With transition-state theory on ωB97M-V//r2SCAN+rVV10, we obtain for the reaction O-H* + MoO2Cl2 → O-MoO2Cl* + HCl at a full inhibitor layer of pinacolborane (bound by HBpin + H* → BC6H12O2* + H2; 2.7 per nm²) on a-Al$_2$O$_3$ slab with 7.2 surface OH per nm² (1.11 nm² cell, gas at 10 Pa) (remark: not checked against measurements; from a constrained structure, not a true saddle; one patch of a glass that a learned potential made; the slab has a lower form; with estimated vibrations) a common logarithm of the net per-site reaction rate in s⁻¹ at 250 °C, competition from other reactions ignored of -5.1, a common logarithm of the net per-site reaction rate in s⁻¹ at 400 °C, competition from other reactions ignored of -4.2 and a common logarithm of the net per-site reaction rate in s⁻¹ at 550 °C, competition from other reactions ignored of -3.6.
With transition-state theory on HSE06-D3(BJ)//r2SCAN+rVV10, we obtain for the reaction SiH3(nBu) → SiH2(nBu)* + H* (with one of the surface's OH pulled off it and onto the Si in the product's settled form, so that the unit has no bond to the surface; SiH3(nBu) = butylsilane) on a-HfO$_2$ slab with 6.7 surface OH per nm² (1.19 nm² cell, gas at 10 Pa) (remark: r2SCAN+rVV10 missed its lab check on sticking probabilities; a product has no bond to the surface, and might desorb; one patch of a glass that a learned potential made; the product can fall back, so it assumes a further step that takes 1 s; with estimated vibrations) a common logarithm of the net per-site reaction rate in s⁻¹ at 150 °C, competition from other reactions ignored of -10.0, a common logarithm of the net per-site reaction rate in s⁻¹ at 250 °C, competition from other reactions ignored of -11.0, a common logarithm of the net per-site reaction rate in s⁻¹ at 350 °C, competition from other reactions ignored of -11.7 and a common logarithm of the net per-site reaction rate in s⁻¹ at 450 °C, competition from other reactions ignored of -12.2.